Calculated properties

Q: What does harmonic transition-state theory on optB88-vdW//rev-vdW-DF2 give for the reaction CHCH(O)CHC* + O* → CCHCH(C)O* + OH* on Ru(0001) (remark: the same calculation in rev-vdW-DF2 missed its lab check on barriers)?
A: The log10 of the forward rate constant in s⁻¹ (200 °C, per site at unit coverages) is -2.9, the log10 of the forward rate constant in s⁻¹ (300 °C, per site at unit coverages) is 0.0, the log10 of the forward rate constant in s⁻¹ (400 °C, per site at unit coverages) is 2.0 and the log10 of the backward rate constant in s⁻¹ (300 °C, per site at unit coverages) is 3.9.

Task: estimate the harmonic transition-state theory on RPBE//rev-vdW-DF2 result for the conversion of adsorbed CH3NCH and adsorbed oxygen into adsorbed CH3NC and adsorbed OH on Mo(111).
Answer: log10 of the forward rate constant in s⁻¹ (200 °C, per site at unit coverages) 7.6, log10 of the forward rate constant in s⁻¹ (300 °C, per site at unit coverages) 8.5, log10 of the forward rate constant in s⁻¹ (400 °C, per site at unit coverages) 9.1 and log10 of the backward rate constant in s⁻¹ (300 °C, per site at unit coverages) 8.2

Task: estimate the harmonic transition-state theory on RPBE//rev-vdW-DF2 result for the elementary step HCOOH* → HCOO* + H* on CO-covered Rh(111) with 9.9 preadsorbed CO per nm² (1.01 nm² of surface per periodic cell) (remark: the barrier may be too high, as the path starts above the reactants' lowest state; the reactant is unbound in this method, so this means little).
Answer: log10 of the forward rate constant in s⁻¹ (200 °C) 2.3, log10 of the forward rate constant in s⁻¹ (300 °C) 4.1 and log10 of the forward rate constant in s⁻¹ (400 °C) 5.4

Q: What does harmonic transition-state theory on optB88-vdW//rev-vdW-DF2 give for the reaction CH4* → CH3* + H* on Ir(111) precovered with 7.8 CH3 per nm² (1.03 nm² cell) (remark: the same calculation in rev-vdW-DF2 missed its lab check on clean surfaces' barriers; the barrier may be too high, as the path starts above the reactants' lowest state)?
A: The log10 of the forward rate constant in s⁻¹ (200 °C) is -11.0, the log10 of the forward rate constant in s⁻¹ (300 °C) is -7.5, the log10 of the forward rate constant in s⁻¹ (400 °C) is -5.0, the log10 of the backward rate constant in s⁻¹ (300 °C, per site at unit coverages) is 7.3 and the log10 of the reaction probability per collision from the gas (300 °C, if the layer doesn't block it) is -18.8.